When the gas-phase reaction Al(CH3)2Cl → Al(CH2)Cl + CH4 is calculated with transition-state theory on PBE0-D3(BJ) with Lindemann falloff (remark: the same calculation in ωB97M-V missed its lab check on main-group rates), the log10 k(T, p) in s⁻¹ for T = 300 °C, p = 100 Pa, bath gas N<sub>2</sub> is -17.3.
We ran ωB97M(2)//PBE0-D3(BJ) on the gas-phase reaction AsH2(NEtMe) → AsH2(NHMe) + C2H4 (remark: not checked against measurements) and found that its Δ‡H at 298 K (one step) is 273.8 kJ mol⁻¹.
When the gas-phase dissociation Ti(CF3)(OMe)3 → Ti(OMe)3 + CF3 is calculated with r2SCAN-D4//ωB97X-D3(BJ) (remark: not checked against measurements), the BDE at 0 K is 2.66 eV.
We ran RPBE//PBE0-D3(BJ) on the gas-phase reaction AlH2(EtCp) → AlH + EtCpH (EtCpH: 1-ethylcyclopentadiene) (remark: not checked against measurements) and found that its heat of reaction, ΔH, at 298 K is 169.3 kJ mol⁻¹.
When the gas-phase dissociation CuCl(vtms) → CuCl + SiMe3(vinyl) (vtms: vinyltrimethylsilane) is calculated with B2GP-PLYP-D3(BJ)//ωB97X-D3(BJ) (remark: not checked against measurements), the BDE at 0 K is 1.96 eV.
When the gas-phase DI process e⁻ + IrI(CO)<sub>2</sub> → 2e⁻ + IrI(CO)⁺ + CO is calculated with B2GP-PLYP-D3(BJ)//ωB97X-D3(BJ) (remark: not checked against measurements), the thermochemical threshold at 0 K is 11.36 eV.
We ran r2SCAN-D4//ωB97X-D3(BJ) on the gas-phase dissociative electron attachment e⁻ + Si(tBu)F2 → SiF2 + tBu⁻ (remark: not checked against measurements) and found that its thermochemical threshold at 0 K is 1.70 eV.
When the gas-phase dissociative electron attachment e⁻ + SiMe2(NiPr2) → SiMe2 + NiPr2⁻ is calculated with r2SCAN-D4//ωB97X-D3(BJ) (remark: not checked against measurements), the thermochemical threshold at 0 K is 2.18 eV.
We ran ωB97M-V//r2SCAN+rVV10 on C2H4 adsorbed on fluorinated wurtzite ZnO(10-10), with 11.9 F per nm² (coverage 0.75 per nm², intact) (remark: not checked against measurements; the surface is metastable, as it has a lower form; a bond of the surface opens) and found that its electronic adsorption energy ΔE<sub>ads</sub>, exothermic negative is -0.64 eV.
We ran harmonic transition-state theory on rev-vdW-DF2 on *CH<sub>3</sub>NCCH<sub>2</sub> + *O → *CH<sub>2</sub>CNCH<sub>2</sub> + *OH on Cu(111) (remark: this method missed its lab check on barriers) and found that its common logarithm of the rate constant of the forward reaction in s⁻¹ per site, at 200 °C and unit coverages is 6.9, its common logarithm of the rate constant of the forward reaction in s⁻¹ per site, at 300 °C and unit coverages is 7.8, its common logarithm of the rate constant of the forward reaction in s⁻¹ per site, at 400 °C and unit coverages is 8.5 and its log10 of the reverse reaction rate per site in s⁻¹ at unit coverages and 300 °C is 5.3.
When the reaction O-H* + acetone → O-(acetone·H)* on model SiOCH: methylated a-SiO<sub>2</sub>, 2.8 Si-CH<sub>3</sub> nm⁻², 1.4 OH nm⁻² (lateral cell area 1.45 nm², under 10 Pa of gas) is calculated with transition-state theory on r2SCAN+rVV10 (remark: this method missed its lab check on sticking probabilities; one patch of a glass that a learned potential made; the product can fall back, so it assumes a further step that takes 1 s; the slab may have a lower form), the base-10 logarithm of the per-site net rate in s⁻¹ at 150 °C, assuming no competing reactions is -12.8, the base-10 logarithm of the per-site net rate in s⁻¹ at 250 °C, assuming no competing reactions is -11.2, the base-10 logarithm of the per-site net rate in s⁻¹ at 350 °C, assuming no competing reactions is -11.6 and the base-10 logarithm of the per-site net rate in s⁻¹ at 450 °C, assuming no competing reactions is -12.0.
When hcp Re (11-26)[1-100] symmetric tilt grain boundary is calculated with PBEsol (remark: not checked against measurements), the separation work is 5.92 J m-2.
We ran LAK on r2SCAN geometries on an In atom (bonded to 5 O at 2.06 to 2.30 Å) in amorphous multicomponent oxide with In, Ga and Zn cations in a mole ratio of 1:1:2 (non-defective cell, melt-quench realization 6) (remark: such values missed their lab check, which had only other elements; a learned potential made the glass) and found that its quadrupole coupling constant C_Q of ¹¹⁵In is -138 MHz.
We ran scalar-relativistic LDA on a pair of neutral O and Lu atoms in vacuum (lowest state found, referenced to the free atoms) (remark: not checked against measurements) and found that its E<sub>int</sub> at R = 1.1 Å is 20.89 eV, its E<sub>int</sub> at R = 1.2 Å is 8.956 eV, its E<sub>int</sub> at R = 1.3 Å is 1.398 eV, its E<sub>int</sub> at R = 1.4 Å is -3.376 eV and its E<sub>int</sub> at R = 1.5 Å is -6.241 eV.
We ran ωB97X-D3(BJ) on gaseous Pd(OH)2⁺ (quartet, cation of: dihydroxopalladium) and found that its central atom–ligand distance d(Pd–O) is 1.885 Å and its O–Pd–O interatomic angle is 175 deg.
We ran r2SCAN+rVV10 on a C atom (in C9H17N2Zr; bonded to 3 H and N; one of 4 alike) of reacted ZrCp(NMe2)3 (split into C9H17N2Zr (on Mo and O) and C2H6N (on Mo)) on Mo(110), with half a layer of O in threefold hollows (2×1) (coverage 0.89 per nm²) (remark: other products may be lower) and found that its d<sub>min</sub>(C–H) is 1.09 Å, its maximum bond distance r<sub>max</sub>(C–H) is 1.10 Å, its C-N bond distance is 1.46 Å and its height above the topmost non-hydrogen atom of the adsorbate-free surface is 2.3 Å.